{"compound": "antipolar ZrO2 (orthorhombic, Pbca, No. 61) with an overall Si cation-site occupancy of 6.25% and dopants filling consecutive cation planes in sequence parallel to the polar phase's ac plane", "system": "Zr30Si2O64 supercell, cell shape and volume relaxed to zero stress", "method": "r2SCAN+rVV10", "remark": "not checked against measurements", "calculated energy band gap (counting any defect levels) [eV]": 4.1}
{"compound": "amorphous SiO2 with 4.1 OH per nm²", "system": "inhibitor layer of HCOOH (bound by HCOOH + OH* → CHO2* + H2O), 1.45 nm² cell", "method": "optB88-vdW//r2SCAN+rVV10", "remark": "r2SCAN+rVV10 missed its lab check on layers' densities and losses; one patch of a glass that a learned potential made; the full layer is unfavourable at 200 °C and 100 Pa; the slab has a lower form", "saturation density of molecules, until sites are exhausted or further molecules bind over 0.6 eV more weakly than the first [molecules per nm²]": 4.1}
{"compound": "near-interface N vacancy in SiO2/Si3N4", "system": "site in the amorphous Si3N4 film, 3.6 Å off interface 2, CN = 3 (Si)", "method": "HSE06 hybrid DFT", "remark": "one site in one model; the glass itself may hold the carrier; this method missed its lab check", "ε_vert(-2→-1) − E_VBM(a-Si3N4) [eV]": 2.63, "Franck-Condon shift in the final state of the -2 → -1 charge transition [eV]": 1.16, "offset ΔQ of the potential energy minima in the configuration coordinate diagram, -1/-2 [amu^½ Å]": 2.9}
{"compound": "a free-standing (101) film of 4 cation layers cut from anatase (I41/amd) TiO2", "system": "2×1 cell, with 2 × (O replaced by NH) on each face per 39 Å² cell", "method": "r2SCAN+rVV10", "remark": "not checked against measurements; these methods wrongly put other TiO2 phases below rutile", "energy relative to the bulk rutile (P42/mnm) phase and free NH3 and H2O at 0 K [meV per cation]": 479.1, "relative energy of the corresponding bulk phase (bulk rutile, P42/mnm, taken as zero) [meV per cation]": -4.3}
{"compound": "CH3 adsorbed on Rh(111)", "method": "detailed balance with unit sticking on optB88-vdW//rev-vdW-DF2", "remark": "the same calculation in rev-vdW-DF2 missed its lab check on binding energies", "base-10 logarithm of the desorption rate constant in s⁻¹ at 200 °C": -4.2, "base-10 logarithm of the desorption rate constant in s⁻¹ at 300 °C": -0.6, "base-10 logarithm of the desorption rate constant in s⁻¹ at 400 °C": 1.9}
{"compound": "SiH2CH3 adsorbed on Si-terminated IrSi(011) (axes b < a < c)", "method": "optB88-vdW//rev-vdW-DF2", "remark": "the same calculation in rev-vdW-DF2 missed its lab check", "energy of formation from CH4(g), SiH4(g) and H2(g) [eV]": -1.20}
{"compound": "single Pt adatom on suspended single-layer 1H-MoS2 containing one S vacancy in its upper face, at 6% biaxial tension", "system": "at the energy maximum along the penetration reaction coordinate", "method": "r2SCAN+rVV10", "height above the mid-plane of the sheet [Å]": 0.53, "Bader charge of Pt [e]": -0.20, "local magnetic moment on the Pt atom from Hirshfeld partitioning [μ_B]": 0.01, "net magnetic moment (spin) [μ_B]": 0, "minimum Pt–S distance [Å]": 2.24, "minimum Pt–Mo distance [Å]": 2.57}
{"compound": "SiFClBr + H channel of gas-phase SiHFClBr dissociation", "method": "ωB97M-V//ωB97X-D3(BJ)", "remark": "not checked against measurements", "D_0 [eV]": 3.97}
{"compound": "the reaction CH3CHCHC* → CH2CHCHC* + H* on Si-terminated Mo3Si(110)", "method": "rev-vdW-DF2", "TS C···H distance (bond cleavage) [Å]": 1.83, "magnitude of the imaginary frequency at the transition state in the rigid-slab approximation [cm^-1]": 643, "net charge on the adsorbate at the saddle point (Bader partitioning) [e]": -2.32, "change in forward activation energy on including zero-point energy [eV]": -0.19}
{"compound": "single adatom of Ru on W(110) with one quarter of its top-layer sites taken by Bi", "method": "r2SCAN+rVV10", "remark": "not checked against measurements; the adatom is metastable, as it's lower once it enters or rearranges the surface; it may sink or react before it hops; probably depends on the cell's size; the added element's arrangement is assumed", "E_a for hopping along the fast-diffusion direction [eV]": 1.322, "exchange diffusion barrier with a surface atom [eV]": 0.128}
{"compound": "As substituting for one Si atom at a depth of 4.1 Å in Si-terminated NbSi2(10-12)", "method": "rev-vdW-DF2", "Δz of As from the topmost clean-surface atoms (positive outward) [Å]": -4.13, "deviation of the arsenic atom from the regular lattice position [Å]": 0.01, "closest arsenic–niobium contact distance [Å]": 2.58, "closest arsenic–silicon contact distance [Å]": 2.65, "Bader charge on As [e]": -0.70, "maximum relaxation distance of any host atom [Å]": 0.09}
{"compound": "amorphous HfO2 with 6.7 OH per nm²", "system": "reaction Hf(NMe2)4 → HfC8H24N4(H)* (in which the surface's O-H bond parts, with what it took from the surface in brackets; Hf(NMe2)4 = tetrakis(dimethylamido)hafnium) at a full inhibitor layer of ethanol (bound by EtOH + OH* → C2H5O* + H2O; 5.9 per nm²), 1.19 nm² cell, gas at 10 Pa", "method": "transition-state theory on ωB97M-V//r2SCAN+rVV10", "remark": "not checked against measurements; one patch of a glass that a learned potential made; with estimated vibrations", "log10 of the first-order rate constant for reaction of the adsorbed species, in s⁻¹, at 250 °C": -12.6}